{"formula": "BaSr2Y2Cu2PtO10", "sg": "Cm", "case": "(11-1) surface", "xc": "band alignment (HSE06, as a correction to r2SCAN+rVV10)", "HSE06 limiting barrier height for carriers from InP [eV]": -0.44, "hole barrier height Φh from InP (HSE06, most stable facet) [eV]": -0.44, "E_CBM − E_CBM(InP) for the most stable facet in HSE06 [eV]": 2.53}
{"formula": "(10-1) lead cobalt tungstate surface", "sg": "C2/m", "xc": "band alignment (HSE06, as a correction to r2SCAN+rVV10)", "HSE06 limiting barrier height for carriers from InP [eV]": 0.69, "hole barrier height Φh from InP (HSE06, most stable facet) [eV]": 0.69, "E_CBM − E_CBM(InP) for the most stable facet in HSE06 [eV]": 0.71}
{"formula": "(010) wurtz-stannite Cu2HgS4Si surface", "xc": "band alignment (HSE06, as a correction to r2SCAN+rVV10)", "HSE06 limiting barrier height for carriers from InP [eV]": -0.03, "hole barrier height Φh from InP (HSE06, most stable facet) [eV]": 0.29, "E_CBM − E_CBM(InP) for the most stable facet in HSE06 [eV]": -0.03}
{"formula": "(001) Ba2CdS3 surface", "sg": "Pnma", "xc": "band alignment (HSE06, as a correction to r2SCAN+rVV10)", "remark": "from the mean of two faces 1.1 eV apart", "HSE06 limiting barrier height for carriers from InP [eV]": -0.24, "hole barrier height Φh from InP (HSE06, most stable facet) [eV]": -0.24, "E_CBM − E_CBM(InP) for the most stable facet in HSE06 [eV]": 1.98}
{"formula": "(111) Ca2GdO6Ru surface", "sg": "C2/m", "xc": "band alignment (HSE06, as a correction to r2SCAN+rVV10)", "remark": "about 1.0 eV less on a face of like energy", "HSE06 limiting barrier height for carriers from InP [eV]": 0.43}
{"formula": "(100) Ba2O6PrRu surface", "sg": "C2/m", "xc": "band alignment (HSE06, as a correction to r2SCAN+rVV10)", "remark": "from the mean of two faces 1.0 eV apart; about 0.9 eV more on a face of like energy", "HSE06 limiting barrier height for carriers from InP [eV]": -0.69}
{"formula": "(0001) Ba3N3Os surface", "sg": "P6_3/m", "xc": "band alignment (HSE06, as a correction to r2SCAN+rVV10)", "HSE06 limiting barrier height for carriers from InP [eV]": -3.00, "hole barrier height Φh from InP (HSE06, most stable facet) [eV]": -3.00, "E_CBM − E_CBM(InP) for the most stable facet in HSE06 [eV]": 2.08}
{"formula": "(11-20) CoGaLa2O6 surface", "sg": "R-3", "xc": "band alignment (HSE06, as a correction to r2SCAN+rVV10)", "HSE06 limiting barrier height for carriers from InP [eV]": 0.60, "hole barrier height Φh from InP (HSE06, most stable facet) [eV]": 1.69, "E_CBM − E_CBM(InP) for the most stable facet in HSE06 [eV]": 0.60}
{"formula": "(010) Cu2MgSe4Si surface", "sg": "Pmn2_1", "xc": "band alignment (HSE06, as a correction to r2SCAN+rVV10)", "HSE06 limiting barrier height for carriers from InP [eV]": 0.06, "hole barrier height Φh from InP (HSE06, most stable facet) [eV]": 0.06, "E_CBM − E_CBM(InP) for the most stable facet in HSE06 [eV]": 0.67}
{"formula": "(001) CuRbTe3Zr surface", "sg": "P2_1/m", "xc": "band alignment (HSE06, as a correction to r2SCAN+rVV10)", "remark": "about 2.5 eV less on a face of like energy", "HSE06 limiting barrier height for carriers from InP [eV]": -0.61, "hole barrier height Φh from InP (HSE06, most stable facet) [eV]": -0.61}